Calculated properties

ZrNbB4 (Pmmm, #47), 1/1 SL
functional: PBEsol+DMFT
largest lasting moment of a d shell in the paramagnet: 0.077 μB
largest instantaneous moment of a d shell: 1.677 μB
mass enhancement of the quasiparticles: 1.048